Computed values

| compound | symmetry | system | functional | remark | result |
|---|---|---|---|---|---|
| the reaction AlBrCl* → AlCl* + Br* on Al-terminated Al3Ta(110) | - | - | optB88-vdW//rev-vdW-DF2 | the same calculation in rev-vdW-DF2 missed its lab check | activation barrier relative to the adsorbed reactant 0.57 eV |
| gaseous AlCl2(dmae)⁺ | - | doublet, cation of: dichloro(2-dimethylaminoethoxo)aluminium | ωB97X-D3(BJ) | - | θ<sub>max</sub>(Cl–Al–N) 113 °; smallest Cl–Al–O bond angle 99 °; θ<sub>max</sub>(Cl–Al–O) 112 °; bond angle ∠(N–Al–O) 87 ° |
| clean Ru(0001) surface | - | F atom (bonded to S; one of 2 alike) of intact adsorbed SF4, adsorbed at a surface density of 0.99 × 10¹⁴ per cm² | r2SCAN ΔSCF on r2SCAN+rVV10 geometries | not checked against measurements; at best metastable, as a reacted form is lower | F 1s binding energy shift relative to F bonded to S in gas-phase SF<sub>4</sub> (1.56 Å from its heavy neighbor), with the adsorbate-free surface's work function added -5.57 eV; initial-state part of the F 1s shift (relative to F bonded to S in gaseous SF4, 1.56 Å from its heavy neighbour, after adding the adsorbate-free surface's work function) -2.00 eV; final-state (screening) part of the F 1s shift (relative to F bonded to S in gaseous SF4, 1.56 Å from its heavy neighbour, after adding the adsorbate-free surface's work function) -3.57 eV |
| gas-phase reaction Y(dmap)3 → Y(dmap)2 + dmap | - | dmap: 1-dimethylamino-2-propoxo | a collision-limit estimate on ωB97M(2)//PBE0-D3(BJ) | not checked against measurements; the functionals disagree widely | upper limit of log10 k∞ (k∞ in s⁻¹) at 200 °C -38.0; upper limit of log10 k∞ (k∞ in s⁻¹) at 300 °C -27.6; upper limit of log10 k∞ (k∞ in s⁻¹) at 400 °C -20.3 |
| Heusler SnPd<sub>2</sub>Y | - | relaxed using the r2SCAN functional | r2SCAN with spin–orbit coupling + Boltzmann transport with a constant relaxation time | the same calculation in r2SCAN missed its lab check on Hall coefficients for a constant mean free path; the lattice has imaginary phonons at 295 K in one or more functionals | ordinary Hall coefficient R<sub>0</sub> in the weak-field limit at 295 K (negative for electron-like carriers) 3.92 ×10⁻¹⁰ m³/C |
| anatase TiO<sub>2</sub> co-doped with 2 Sc substituting for Ti and 2 interstitial H per 8 formula units | - | most stable ordering identified (P-1), optimized at zero stress, undistorted anatase axes labeled so that a ≤ b, single-domain state at 0 K and fixed strain | LDA | the same calculation in r2SCAN+rVV10 missed its lab check | average static dielectric constant 31.6; static dielectric tensor component ε<sub>aa</sub> 39.6; b-axis static k value 37.1; c-axis static κ 18.0 |
| the reaction CH2CO* + O* → CHCO* + OH* on Ir(111) | - | - | r2SCAN+rVV10//rev-vdW-DF2 | the same calculation in rev-vdW-DF2 missed its lab check | energy barrier measured from the isolated adsorbed reactants 1.44 eV |
| gas-phase dissociation Ta(OEt)2⁺ → Ta(OEt)⁺ + OEt | - | - | ωB97M-V//ωB97X-D3(BJ) | not checked against measurements; a ground state's spin is unsure; spin-contaminated; a structure keeps a stray imaginary mode | D(0 K) 5.42 eV |
| ε-NiIn | P6/mmm | r2SCAN structure | r2SCAN + Boltzmann transport with a constant relaxation time | this method missed its lab check on Hall coefficients for a constant mean free path; so anisotropic that a polycrystal's value can lie far from the mean | ordinary R<sub>H</sub> (B ∥ a, B → 0, 295 K) 1.92 ×10⁻¹⁰ m³/C; low-field ordinary Hall coefficient R<sub>H</sub> at 295 K for B ∥ c -5.89 ×10⁻¹⁰ m³/C; orientationally averaged weak-field ordinary Hall coefficient at 295 K -0.685 ×10⁻¹⁰ m³/C |
| Ru at the Σ27(115)[1-10] STGB in fcc Cu | - | segregation site: most compressed Cu, boundary area per solute atom = 1.00 nm² | r2SCAN | this method missed its lab check | dopant or impurity segregation energy, bulk Cu substitutional site as zero (negative if trapped) 0.18 eV |
| amorphous Si<sub>2</sub>N<sub>2</sub>O slab bearing NH<sub>2</sub> (1.7 nm⁻²), OH (3.4 nm⁻²) and NH (3.4 nm⁻²) | - | reaction N-H* + Ru(EtCp)2 → N-Ru(EtCp)* + EtCpH (Ru(EtCp)2 = bis(ethylcyclopentadienyl)ruthenium), surface cell area 1.18 nm² | r2SCAN+rVV10 | this method missed its lab check on barriers; its edge-sharing tetrahedra may be unusually reactive; one patch of a glass that a learned potential made; the slab has a lower form | activation energy E<sub>a</sub> referenced to the adsorbed state 2.23 eV; E<sub>TS</sub> relative to the separated reactants 1.27 eV |
| α-cristobalite SiO<sub>2</sub>(101) surface with a coverage of 4.9 F/nm² | - | etch step (*O)3SiF + COF2(g) → (*O)2SiF2 + *OCOF (COF2 breaking the Si-O back bond), cell area 1.63 nm² | HSE06-D3(BJ)//r2SCAN+rVV10 with a CCSD(T) cluster correction | not checked against measurements | pre-reaction adsorption energy (negative = favorable) -0.24 eV; ΔE<sub>rxn</sub> from isolated reactants to product 0.28 eV |
| an isolated pair of neutral Se and Kr atoms | - | lowest electronic state found, relative to the separate atoms | scalar-relativistic Hartree-Fock | not checked against measurements | energy relative to the separated atoms at R = 1.3 Å 50.42 eV; energy relative to the separated atoms at R = 1.4 Å 34.22 eV; energy relative to the separated atoms at R = 1.5 Å 23.30 eV; energy relative to the separated atoms at R = 1.6 Å 15.97 eV; energy relative to the separated atoms at R = 1.8 Å 7.856 eV; energy relative to the separated atoms at R = 2 Å 4.339 eV |
| low-density non-crystalline InGaZnO<sub>4</sub> (mass density 4.75 g/cm³) | - | O atom (bonded to 1 In, 1 Ga and 1 Zn; 3.56 Å from the defect) at interstitial H (charge -1; as H on metal; nearest metals Ga at 1.6 Å, In at 2.6 Å, Zn at 2.7 Å, In at 3.4 Å and Ga at 3.6 Å) | r2SCAN | such values missed their lab check; a learned potential made the glass; usually not the lowest form at this charge | ¹⁷O quadrupolar coupling constant C_Q 6.18 MHz; quadrupole asymmetry parameter η 0.36 |
| Ti-doped antipolar orthorhombic Pbca Hf<sub>0.5</sub>Zr<sub>0.5</sub>O<sub>2</sub> with 9.38% of the cation sites occupied by Ti | - | zero pressure, one Zr<sub>15</sub>Hf<sub>14</sub>Ti<sub>3</sub>O<sub>64</sub> SQS | r2SCAN+rVV10 | - | effective coordination of Ti atoms 6.4; average bond length l<sub>av</sub> of Ti 2.043 Å; effective coordination of Hf atoms 6.9; average bond length l<sub>av</sub> of Hf 2.132 Å; effective coordination of Zr atoms 6.8; average bond length l<sub>av</sub> of Zr 2.144 Å |
| Zr adatom on Al-terminated D023 Al3Zr(110) | - | without reconstruction, thermodynamically most stable termination | RPBE | not checked against measurements; its lowest form is Zr on Al's site plus Al adatom | effective formation energy at 300 °C relative to the stoichiometric bulk crystal 1.37 eV |